First-principles data

Q: What does PBEsol+U give for LaTlSe2 in R-3m (on the lattice of SmTlSe2)?
A: The computed minimum direct band gap is 1.773 eV.

Q: What does HSE06 give for ScSn2NbO6 in Amm2?
A: The computed minimum direct band gap is 3.355 eV.

Task: estimate the GGA-PBEsol result for NaAcSbH in P6̄m2 (uniaxially strained by +1% along [0001]).
Answer: computed minimum direct band gap 0.694 eV

Task: estimate the MN12-SX result for alpha-GeTe.
Answer: computed minimum direct band gap 1.716 eV

Task: estimate the HSE06 result for Sr₂AuSb in Fm3̄m.
Answer: computed minimum direct band gap 0.982 eV

Q: What does TASK give for BeCd₃SeTe₃ in P3m1?
A: The computed minimum direct band gap is 1.840 eV.

Q: What does HSE06 give for Rb₄AuI₃ in Cmmm?
A: The computed minimum direct band gap is 3.824 eV.

Task: estimate the DD-RSH-CAM result for Cs2AuAs in Cmcm (-1.5% biaxial strain in the (001) plane).
Answer: computed minimum direct band gap 1.967 eV